Simulation summary

compound & space group & case & functional & result \\
\hline
Cs$_{3}$SbAsBr$_{9}$ & P3m1, No. 156 & - & DFT (PBE) & energy of formation -1.25 eV per atom \\
PdAuSn$_{2}$ & P$\bar{3}$m1, No. 164 & - & PET-OMat-S (machine-learned potential) & energy of formation -0.36 eV per atom \\
8H-zinc sulfide & - & -3% (0001) biaxial strain, out-of-plane dimension fixed & Stillinger-Weber (force field) & energy relative to the unstrained cell 28.55 meV/atom; mean in-plane stress, positive in tension -9.788 GPa \\
InSn & Cmme & at 1 GPa & DFT (PBE) & longest distance from In to its first shell of neighbours 3.481 Å; change in volume -2.423 % \\